Crystal, Symmetry, System, Theory, Remark, Result
FrPtF₆, #166, "biaxial ε_∥ = +1%, (0001) plane", PET-MAD-S 1.6 (machine-learned potential), doubtful: it relaxed to a cell whose proportions differ from the given one's by over 8%, strain energy 0.461 meV per atom; mean biaxial stress (tension positive) 0.404 GPa
Sc₆WO₁₂, #148, [1-100]–[0001] shear strain: +5.4%, GGA-PBEsol, -, strain energy 9.708 meV per atom; shear stress 5.155 GPa
AgNCO, P21/m, -1.5% uniaxial strain along [100], rVV10, -, strain energy 0.279 meV per atom; tension-positive uniaxial stress -0.412 GPa
Si₃GeSn₂, #156, "biaxial ε_∥ = -2.25%, (0001) plane", GFN1-xTB (tight binding), -, strain energy 9.839 meV per atom; mean biaxial stress (tension positive) -2.564 GPa
Sc3NiCu2, Cmmm, "+3% biaxial strain in the (001) plane, other dimensions held", r²SCAN, doubtful: two programs disagree under PBEsol, strain energy 19.86 meV per atom
MgCdSSe, #156, "biaxial ε_∥ = -1%, (0001) plane", PBEsol+D3, -, strain energy 1.267 meV per atom; mean biaxial stress (tension positive) -0.846 GPa
MgGa₂HfO₆, #146, uniaxial [11-20] strain of -1.2%, MACE-MPA-0 (machine-learned potential), -, strain energy 0.980 meV per atom; tension-positive uniaxial stress -2.391 GPa
MgCd4Te5, R3m, +1.5% uniaxial strain along [1-100], r²SCAN, -, strain energy 0.977 meV per atom; tension-positive uniaxial stress 0.602 GPa
HfSiO₄, #141, "biaxial ε_∥ = -1%, (110) plane", LDA, -, strain energy 2.591 meV per atom; mean biaxial stress (tension positive) -3.632 GPa
CdZn3Se3Te, Cm, +3% uniaxial strain along [001], MACE-MPA-0 (machine-learned potential), -, strain energy 3.755 meV per atom; tension-positive uniaxial stress 1.529 GPa
BaNi2P2, I4/mmm, "+3.6% biaxial strain in the (001) plane, other dimensions held", CHGNet 0.3.0 (machine-learned potential), -, strain energy 19.16 meV per atom; mean biaxial stress (tension positive) 4.140 GPa
ScAg₃As₂O₈, #12, "ε = +3% along [010], all other strain components zero", r²SCAN, -, strain energy 5.664 meV per atom; tension-positive uniaxial stress 4.420 GPa